Formula	Space group	System	Theory	Remark	Result
180° domain wall on (100) in ferroelectric orthorhombic Pca2_1 Hf0.5Zr0.5O2 with H substituted for O at the wall	-	with the tetragonal pattern reversed and the polar layers in register, cations ordered in planes that alternate along c, charge +1, defect at (0.25, 0.75, 0.25) of the non-polar parent's cell, 3-fold O site, one defect per 51 Å² of wall, wall moving with oxygen crossing the cation plane	r²SCAN+rVV10	not checked against measurements	Eb of the pristine domain wall (same wall area) 0.112 eV
monoclinic HfO2	P21/c	interstitial O next to interstitial O, charge +2, atom: O with 2 O at 1.47 to 1.51 Å and 2 Hf at 2.29 to 2.54 Å, part of the defect	r²SCAN ΔSCF	such values missed their lab check	initial-state contribution to the O 1s core-level shift relative to the average over O sites in the perfect crystal 5.90 eV
tBuNH2 adsorbed on Si(100)-(2×1), with one H on each dimer atom	-	molecularly adsorbed at 0.85 per nm²	RPBE-D3//r²SCAN+rVV10	not checked against measurements	adsorption energy (negative if bound) -0.29 eV
Mo	#229	interstitial nitrogen diffusion	RPBE + harmonic transition-state theory on rescaled r²SCAN geometries and vibrations	the same calculation in r2SCAN missed its lab check on diffusivities	log10 of the diffusion coefficient in m²/s at 100 °C -16.9; log10 of the diffusion coefficient in m²/s at 400 °C -12.5; log10 of the diffusion coefficient in m²/s at 800 °C -10.4; diffusion activation energy Q (from the slope of the Arrhenius plot at 400 °C) 0.74 eV; log10 D0 (D0 in m²/s, T = 400 °C) -6.9
In-Ga-O in the amorphous phase (In:Ga at. ratio 3:1)	-	O atom (neighbours Ga at 1.88 Å (which has 4 O), In at 2.06 Å (6 O), In at 2.10 Å (5 O)), defect-free quenched configuration #4, spectral broadening 1 eV, measured ZnO peak used as the energy calibration standard	r²SCAN with half a core hole	such values missed their lab check; a learned potential made the glass	oxygen K-edge photoabsorption onset (defined by σ reaching 0.25 Mb) 531.91 eV; O K-edge XAS centroid (528–548 eV) 538.76 eV; O K-edge XANES peak energy (peak 1 of 3) 534.1 eV; photon energy of O K-edge absorption peak 2 of 3 537.1 eV; O K-edge absorption peak energy (3rd of 3 peaks) 544.7 eV
monoclinic Ga2O3	-	germanium–hydrogen complex (Ge_Ga–H_i), lowest formation energy configuration for each q	r2SCAN	the pair may not be bound; not checked against measurements	relaxation volume of the defect with charge +2, electron chemical potential at the VBM 1.8 Å3; Ω_rel for q = +2 with EF at the conduction-band minimum 16.3 Å3; change in formation energy per unit tensile biaxial strain in the (001) plane for charge state +2 with the Fermi level at the valence band maximum -41 meV/%; dE^f/dε under [100] uniaxial tension, charge state +2, EF = EV -16 meV/%
H⁺ fragment ion production via e⁻ + InHCl2 → InCl2 + H⁺ + 2e⁻ in the gas phase	-	-	CCSD(T)//ωB97X-D3(BJ)	not checked against measurements	thermochemical threshold Eth(0 K) 16.48 eV
amorphous Al2O3 with 7.2 OH per nm²	-	reaction O-H* + Hf(MeCp)2Me(OMe) → O-Hf(MeCp)2Me* + MeOH (Hf(MeCp)2Me(OMe) = methoxo(methyl)bis(methylcyclopentadienyl)hafnium), 2.22 nm² cell, gas at 10 Pa	transition-state theory on HSE06-D3(BJ)//r²SCAN+rVV10	r2SCAN+rVV10 missed its lab check on sticking probabilities; a lower path may exist; includes a rearrangement of the surface; one patch of a glass that a learned potential made; the slab has a lower form; with estimated vibrations	lg(r_net / s⁻¹) per site, competing pathways excluded, T = 150 °C 3.8; lg(r_net / s⁻¹) per site, competing pathways excluded, T = 250 °C 2.4; lg(r_net / s⁻¹) per site, competing pathways excluded, T = 350 °C 1.3; lg(r_net / s⁻¹) per site, competing pathways excluded, T = 450 °C 0.5
fcc Al	-	substitutional zirconium dopant (Zr_Al)	r2SCAN	the same calculation in PBEsol missed its lab check	isotropic elastic dipole (positive for lattice expansion) 5.3 eV
amorphous In-Zn oxide (In:Zn = 1:3)	-	Zn atom (bonded to 4 O; 4.00 Å from the defect) at an O vacancy (charge 0; the missing O was bonded to 1 In and 3 Zn; nearest metals Zn at 1.4 Å, Zn at 1.8 Å, In at 2.0 Å, Zn at 2.5 Å and Zn at 3.1 Å)	HSE06 on r²SCAN geometries	such values missed their lab check; a learned potential made the glass; the structure isn't a minimum in HSE06	⁶⁷Zn quadrupole coupling constant (C_Q) -13.0 MHz
a-Si3N4 with an areal density of 4.3 per nm² for NH2 and 4.3 per nm² for NH	-	reaction [C2H3O2]* + RuCp2 → C5H5* + [C2H3O2]Ru(C5H5) (RuCp2 = bis(cyclopentadienyl)ruthenium) at a full inhibitor layer of acetic acid (bound by AcOH + NH2* → C2H3O2* + NH3; 4.3 per nm²), less one molecule per cell,, surface cell area 1.16 nm², p = 10 Pa	transition-state theory on optB88-vdW//r²SCAN+rVV10	not checked against measurements; from a constrained structure, not a true saddle; its edge-sharing tetrahedra may be unusually reactive; one patch of a glass that a learned potential made; the slab has a lower form; with estimated vibrations	log10 of the surface reaction rate constant relative to the adsorbed state, k in s⁻¹, T = 250 °C -33.0
wurtzite GaN	#186	zinc incorporated on the gallium sublattice (Zn_Ga), direction-averaged, q = -1, n_def = 1e20 cm⁻³, carrier-phonon scattering not included	r²SCAN + T-matrix and Boltzmann transport	this method missed its lab check on dopants that give free carriers	phonon thermal conductivity at 300 K with the defect's mass mismatch but unchanged force constants 238 W/m·K
gas-phase EI fragmentation WH2Cl2 + e⁻ → [WH2Cl]⁺ + Cl + 2e⁻	-	-	CCSD(T)//ωB97X-D3(BJ)	not checked against measurements	thermochemical threshold Eth(0 K) 12.83 eV
isolated Ni atom on free-standing monolayer 1H-MoS2 with one Re-for-Mo substitution	-	-	r²SCAN+rVV10	this method missed its lab check	E_ads at the most favorable site, referenced to the isolated atom, positive for binding 3.28 eV; transition-state energy relative to the isolated atom, for passage through the sheet -0.33 eV; energy at the most stable site relative to bulk Ni 1.57 eV; energy at the through-sheet saddle point with respect to bulk nickel 4.52 eV; energy at the most stable site relative to an adatom on the pristine sheet 0.00 eV; energy change from an adatom on the pristine sheet to the transition state for crossing the sheet 2.95 eV
OH-terminated amorphous SiO2 (4.1 OH nm⁻²)	-	etch step (*O)SiF3 + CH3F(g) → *OCH3 + SiF4(g) (CH3F breaking the last Si-O back bond; once the site has reacted with 2 HF), four-coordinate Si site, Si-F = 1.56/1.57/1.57 Å and Si-O = 1.60 Å in the initial state, 1.60 Å bond dissociates, 1.45 nm² periodic cell	r²SCAN+rVV10	not checked against measurements; one patch of a glass that a learned potential made; one site of one small amorphous model; the surface is metastable, as it has a lower form	E_ads of the reactant (negative if bound) -0.41 eV; ΣE(isolated products) − ΣE(isolated reactants) 0.12 eV; reaction energy from separated reactants to separated products at the most favorable site found -0.08 eV; ΔE (separated reactants → adsorbed products) -0.27 eV
InGaZnO4	#10	tin–zinc complex (Sn_In–Zn_Ga), cation-ordered structure, lowest-energy configuration for each charge state	DD-r²SCAN	not checked against measurements	E(1+/0) - E_VBM 0.97 eV; dε(+1/0)/dP, referenced to the VBM -17 meV/GPa; d[EC − ε(+1/0)]/dP 40 meV/GPa
Cu3Au-type ScIr3	-	-	PBEsol	not checked against measurements	squared intraband plasma frequency in energy units, ħ²ω_p² 44.1 eV²
dissociative electron attachment to gas-phase BBr2I yielding I⁻ and BBr2	-	-	CCSD(T)//ωB97X-D3(BJ)	not checked against measurements	thermochemical threshold Eth(0 K) 0.39 eV
Si22C22O33H66 supercell representing low-k OSG (SiCOH) with one terminal methyl per Si	-	reaction Si-O + HCl → Si-Cl + H-O of one molecule with one Si-O bond, attack at Si bearing 3 O and 1 C, leaving O attached to 2 Si with a bond angle of 128°, at one 1.65 Å bond selected for a low-energy product	PBE0-D3(BJ) on r²SCAN+rVV10 geometries	the same calculation in r2SCAN+rVV10 missed its lab check on reaction energies; the glass is a bond-switching model	product-state energy with the free molecule plus empty glass as the zero of energy (negative = more stable) -0.33 eV
WAl5(10-11)	#182	outer planes as cut: Al/Al/Al/Al at depths of 0.0/0.3/0.7/1.0 Å	RPBE//rev-vdW-DF2	not checked against measurements	surface formation energy (at mid-range chemical potentials) 1.35 J m-2
gas-phase dissociative ionization e⁻ + InMe3(NCMe) → InMe2(NCMe) + CH3⁺ + 2 e⁻	-	NCMe: acetonitrile	PBE0-D3(BJ)//ωB97X-D3(BJ)	not checked against measurements	thermochemical threshold Eth(0 K) 12.69 eV
Ga-Zn-O in the amorphous phase (Ga:Zn at. ratio 5:1)	-	Ga atom (bonded to 4 O; 3.33 Å from the defect) at interstitial H (charge -1; as H on metal; nearest metals Ga at 1.6 Å, Ga at 2.1 Å, Ga at 3.0 Å, Ga at 3.1 Å and Zn at 3.3 Å)	r2SCAN	not checked against measurements; a learned potential made the glass; usually not the lowest form at this charge; includes a lasting rearrangement of the glass; without the cell's charged background, about 0.2 eV higher per unit of positive charge; with the core hole its sign may differ	Ga 1s XPS binding energy shift (initial-state approximation) referenced to the mean of all Ga sites in the defect-free film 0.11 eV; initial-state Ga 1s core-level shift (CLS) from the same atom's binding energy in the pristine structure 0.01 eV
RuHOF3(a) → RuOF3(a) + H(a) on the Ru(0001) facet	-	-	harmonic transition-state theory on r²SCAN+rVV10//rev-vdW-DF2	the same calculation in rev-vdW-DF2 missed its lab check on barriers; further bonds break past the saddle	log10 of the rate constant of the forward reaction in s⁻¹ at 200 °C 8.8; log10 of the rate constant of the forward reaction in s⁻¹ at 300 °C 9.7; log10 of the rate constant of the forward reaction in s⁻¹ at 400 °C 10.3; log10 of the reverse rate constant in s⁻¹ at 300 °C, per site at unit coverages 4.8
gaseous BBr3(PMe3)	-	name: tribromo(trimethylphosphine)boron	ωB97M-V//ωB97X-D3(BJ)	-	ΔE for cation relaxation from the neutral equilibrium structure -0.51 eV